| compound | space group | case | theory | remark | result |
|---|---|---|---|---|---|
| cubic GaAs | F-43m | Si_As substitutional defect at a 90° Shockley partial with Ga core, Burgers vector 1/6⟨112⟩, line along ⟨110⟩, glide plane (111), core structure: glide set, with the double-period reconstruction, one defect per 16.0 Å of line | HSE06 on r²SCAN geometries | not checked against measurements; includes the potential of a charged line, which depends on the cell | transition level above the bulk valence band (+1/-1, at the core) 0.74 eV |
| SiC | F-43m | interstitial H at the C core of the Lomer edge dislocation, Burgers vector 1/2⟨110⟩, line along ⟨110⟩, glide plane (001), core structure: 5/7 ring, one defect per 12.3 Å of line | r²SCAN | not checked against measurements; the crystal between the cell's cores is strongly sheared | transition level above the bulk valence band (+1/0, at the core) 1.18 eV; transition level above the bulk valence band (0/-1, at the core) 1.62 eV; transition level above the bulk valence band (+1/-1, in the bulk) 1.30 eV |